{"compound": "initially bare Ge(100), with buckled dimers (p(2×2)), after adsorbing 4.7 F per nm²", "system": "1.28 nm² cell", "method": "r2SCAN+rVV10", "remark": "from a provisional projection", "initial-state average ICOHP of the back bonds to Ge left unbroken, for surface Ge that gains 1 added F neighbors [eV]": -4.86, "mean ICOHP per intact Ge–Ge back bond in the modified surface, surface Ge carrying 1 added F [eV]": -5.10}
{"compound": "2×1 dimer-reconstructed (100) face of Si0.5Ge0.5, with one Cl bonded to each dimer atom, once it has adsorbed 19.6 × 10¹⁴ O cm⁻²", "system": "surface unit cell of 1.23 nm²", "method": "r2SCAN+rVV10", "remark": "a rebuilt layer, which a real surface needn't reach; from a provisional projection; one random arrangement of the alloy", "initial-state average ICOHP of the back bonds to Ge left unbroken, for surface Ge that gains 1 added O neighbors [eV]": -5.13, "mean ICOHP per intact Ge–Ge back bond in the modified surface, surface Ge carrying 1 added O [eV]": -3.58}